{"compound": "Sc3GaN", "space_group": "Pm-3m", "method": "DFT (r2SCAN)", "energy of formation [eV per atom]": -1.31}
{"compound": "Y6AsPS4", "space_group": "C2/m", "method": "DFT-PBEsol", "energy of formation [eV per atom]": -2.01}
{"compound": "In5GaSb6", "space_group": "P31m", "method": "DFT (LDA)", "remark": "doubtful: it includes the strain energy of another functional's geometry", "energy of formation [eV per atom]": -0.07}
{"compound": "Sr2CaBN3", "space_group": "P4/mmm", "method": "rVV10", "remark": "doubtful: it includes the strain energy of another functional's geometry", "energy of formation [eV per atom]": -1.12}
{"compound": "CdPdAu6", "space_group": "I4/mmm", "method": "DFT-PBEsol", "energy of formation [eV per atom]": -0.13}
{"compound": "Mg6La4LiAg", "space_group": "Fmm2", "method": "DFT-PBEsol", "energy of formation [eV per atom]": -0.10}
{"compound": "In3GaSb4", "space_group": "R-3m", "method": "AM05", "remark": "doubtful: it includes the strain energy of another functional's geometry", "energy of formation [eV per atom]": 0.03}
{"compound": "Cu2AlBSe4", "space_group": "I-4", "method": "DFT (LDA)", "energy of formation [eV per atom]": -0.36}